Computed values

rhombohedral Al2Cu3AgPt2 (R3m) / SevenNet-l3i5 (machine-learned potential) / stiffness matrix element C11 207.4 GPa / stiffness matrix element C12 131.6 GPa / stiffness matrix element C13 99.24 GPa / stiffness matrix element C33 272.5 GPa / stiffness matrix element C44 9.85 GPa
cubic GaNbF3 (Pm-3m) / SevenNet-l3i5 (machine-learned potential) (remark: doubtful: the cell is unstable against strain in DFT) / stiffness matrix element C11 137.3 GPa / stiffness matrix element C12 50.40 GPa / stiffness matrix element C44 -5.15 GPa
rhombohedral OsSrF6 (R-3m), at the lattice parameters of BaOsF6 / DFT-PBEsol / stiffness matrix element C11 -3.38 GPa / stiffness matrix element C12 57.13 GPa / stiffness matrix element C13 28.98 GPa / stiffness matrix element C33 76.70 GPa / stiffness matrix element C44 -96.83 GPa / largest atomic spin magnetic moment 1.154 μB
cubic BiSc3O (Pm-3m) / vdW-DF2 (remark: doubtful: the cell is unstable against strain in DFT) / stiffness matrix element C11 67.22 GPa / stiffness matrix element C12 87.45 GPa / stiffness matrix element C44 6.68 GPa
Zr3Sn (P63/mmc) / DFT-PBEsol (remark: doubtful: the cell is unstable against strain in DFT) / stiffness matrix element C11 39.79 GPa / stiffness matrix element C12 215.0 GPa / stiffness matrix element C13 72.87 GPa / stiffness matrix element C33 196.6 GPa / stiffness matrix element C44 33.46 GPa
rhombohedral potassium hexafluorobromate(V) (R-3m) / DFT (LDA) (remark: doubtful: the cell is unstable against strain in DFT) / stiffness matrix element C11 63.12 GPa / stiffness matrix element C12 28.28 GPa / stiffness matrix element C13 16.93 GPa / stiffness matrix element C33 60.30 GPa / stiffness matrix element C44 -4.71 GPa
rhombohedral AlSnBa2 (R3m) / PET-OMat-S (machine-learned potential) / stiffness matrix element C11 41.07 GPa / stiffness matrix element C12 10.31 GPa / stiffness matrix element C13 3.75 GPa / stiffness matrix element C33 -45.60 GPa / stiffness matrix element C44 -16.47 GPa
Sr2Cu2MgO2Se2 (I4/mmm) / MACE-MPA-0 (machine-learned potential) / stiffness matrix element C11 153.9 GPa / stiffness matrix element C12 57.24 GPa / stiffness matrix element C13 41.45 GPa / stiffness matrix element C33 95.60 GPa / stiffness matrix element C44 -5.46 GPa
cubic Cd6Si2NF (Fm-3m) / PET-MAD-S 1.6 (machine-learned potential) (remark: doubtful: the cell is unstable against strain in DFT) / stiffness matrix element C11 99.66 GPa / stiffness matrix element C12 50.16 GPa / stiffness matrix element C44 -11.24 GPa
rhombohedral AuBa2S2Br (R-3m) / SevenNet-0 (machine-learned potential) / stiffness matrix element C11 35.28 GPa / stiffness matrix element C12 28.32 GPa / stiffness matrix element C13 20.73 GPa / stiffness matrix element C33 26.02 GPa / stiffness matrix element C44 -0.86 GPa
Ag2CuAl (P4/mmm), on the lattice of Ni2CuAl / PET-OMat-S (machine-learned potential) / stiffness matrix element C11 481.4 GPa / stiffness matrix element C12 377.6 GPa / stiffness matrix element C13 431.0 GPa / stiffness matrix element C33 417.6 GPa / stiffness matrix element C44 197.4 GPa
cubic CoRu2Si (F-43m) / DFT-PBEsol (remark: doubtful: the cell is unstable against strain in DFT) / stiffness matrix element C11 186.0 GPa / stiffness matrix element C12 296.7 GPa / stiffness matrix element C44 52.56 GPa
rhombohedral TiCaCl6 (R-3m) / PET-MAD-S 1.6 (machine-learned potential) / stiffness matrix element C11 5.35 GPa / stiffness matrix element C12 3.71 GPa / stiffness matrix element C13 0.65 GPa / stiffness matrix element C33 70.83 GPa / stiffness matrix element C44 2.60 GPa
tetragonal Pt2MnSb (I4/mmm) / SevenNet-0 (machine-learned potential) (remark: doubtful: it relaxed to a cell whose proportions differ from the given one's by over 8%) / stiffness matrix element C11 129.6 GPa / stiffness matrix element C12 130.3 GPa / stiffness matrix element C13 132.4 GPa / stiffness matrix element C33 201.5 GPa / stiffness matrix element C44 -16.11 GPa
tetragonal HfAgBaNaS4 (I-4) / DFT-r2SCAN / stiffness matrix element C11 58.49 GPa / stiffness matrix element C12 51.61 GPa / stiffness matrix element C13 26.48 GPa / stiffness matrix element C33 50.66 GPa / stiffness matrix element C44 10.16 GPa
rhombohedral AuNa3S2 (R32) / DFT-PBEsol (remark: doubtful: the cell is unstable against strain in DFT) / stiffness matrix element C11 29.96 GPa / stiffness matrix element C12 24.19 GPa / stiffness matrix element C13 17.39 GPa / stiffness matrix element C33 33.01 GPa / stiffness matrix element C44 -4.21 GPa
NbCo4Mo5 (P4/mmm) / PET-OMat-S (machine-learned potential) (remark: doubtful: it relaxed to a cell whose proportions differ from the given one's by over 8%) / stiffness matrix element C11 214.7 GPa / stiffness matrix element C12 278.3 GPa / stiffness matrix element C13 148.9 GPa / stiffness matrix element C33 335.6 GPa / stiffness matrix element C44 59.16 GPa
rhombohedral sodium trichloride (R-3m) / PET-OMAD-S (machine-learned potential) / stiffness matrix element C11 14.07 GPa / stiffness matrix element C12 10.20 GPa / stiffness matrix element C13 14.51 GPa / stiffness matrix element C33 55.93 GPa / stiffness matrix element C44 1.59 GPa
ZrV2 (P6/mmm) / DFT-r2SCAN (remark: doubtful: the cell is unstable against strain in DFT) / stiffness matrix element C11 132.6 GPa / stiffness matrix element C12 187.6 GPa / stiffness matrix element C13 108.5 GPa / stiffness matrix element C33 150.2 GPa / stiffness matrix element C44 3.42 GPa
cubic AuRh2Ge (Fm-3m) / DFT-HSE06 (remark: doubtful: the cell is unstable against strain in DFT) / stiffness matrix element C11 269.8 GPa / stiffness matrix element C12 187.1 GPa / stiffness matrix element C44 -66.22 GPa
tetragonal GaKSe2 (I-42d) / PET-OMAD-S (machine-learned potential) / stiffness matrix element C11 61.38 GPa / stiffness matrix element C12 22.90 GPa / stiffness matrix element C13 18.58 GPa / stiffness matrix element C33 22.06 GPa / stiffness matrix element C44 12.78 GPa
trigonal AuPtAs2 (P-3m1) / PET-OMat-S (machine-learned potential) / stiffness matrix element C11 104.2 GPa / stiffness matrix element C12 70.25 GPa / stiffness matrix element C13 90.61 GPa / stiffness matrix element C33 199.7 GPa / stiffness matrix element C44 -3.96 GPa
tetragonal MgGeSi2N4 (I-4) / PET-OMat-S (machine-learned potential) / stiffness matrix element C11 257.6 GPa / stiffness matrix element C12 100.7 GPa / stiffness matrix element C13 134.3 GPa / stiffness matrix element C33 154.9 GPa / stiffness matrix element C44 -409.2 GPa
rhombohedral V3Te4 (R-3) / DFT-PBEsol (remark: doubtful: the cell is unstable against strain in DFT) / stiffness matrix element C11 40.04 GPa / stiffness matrix element C12 84.63 GPa / stiffness matrix element C13 38.98 GPa / stiffness matrix element C33 72.97 GPa / stiffness matrix element C44 -82.25 GPa
B2 plutonium monosulphide / DFT-HSE06 (remark: doubtful) / stiffness matrix element C11 61.89 GPa / stiffness matrix element C12 103.0 GPa / stiffness matrix element C44 31.98 GPa
MnPt2Sn (Fm-3m) / DFT-PBEsol (remark: doubtful: the cell is unstable against strain in DFT) / stiffness matrix element C11 164.2 GPa / stiffness matrix element C12 189.1 GPa / stiffness matrix element C44 67.66 GPa
rhombohedral Mo2PbTl2O8 (R-3m) / MACE-MPA-0 (machine-learned potential) / stiffness matrix element C11 31.49 GPa / stiffness matrix element C12 39.12 GPa / stiffness matrix element C13 18.08 GPa / stiffness matrix element C33 45.06 GPa / stiffness matrix element C44 -8.52 GPa
cubic Au2MnCd (Fm-3m) / SevenNet-l3i5 (machine-learned potential) / stiffness matrix element C11 102.3 GPa / stiffness matrix element C12 103.5 GPa / stiffness matrix element C44 22.67 GPa
hexagonal plumbous oxide (P6_3mc) / r2SCAN+rVV10 / stiffness matrix element C11 58.15 GPa / stiffness matrix element C12 58.09 GPa / stiffness matrix element C13 16.07 GPa / stiffness matrix element C33 31.23 GPa / stiffness matrix element C44 11.46 GPa
tetragonal Ta8Sb (I4/mmm) / DFT-r2SCAN (remark: doubtful: the cell is unstable against strain in DFT) / stiffness matrix element C11 194.1 GPa / stiffness matrix element C12 242.4 GPa / stiffness matrix element C13 152.8 GPa / stiffness matrix element C33 255.9 GPa / stiffness matrix element C44 80.73 GPa
tetragonal AuCuCs2C4 (P4/mmm) / DFT (LDA) / stiffness matrix element C11 32.23 GPa / stiffness matrix element C12 27.16 GPa / stiffness matrix element C13 0.91 GPa / stiffness matrix element C33 382.4 GPa / stiffness matrix element C44 -0.19 GPa
tetragonal Au2SrO2 (I4_1/amd) / MACE-MPA-0 (machine-learned potential) / stiffness matrix element C11 91.71 GPa / stiffness matrix element C12 22.93 GPa / stiffness matrix element C13 46.35 GPa / stiffness matrix element C33 147.6 GPa / stiffness matrix element C44 -30.95 GPa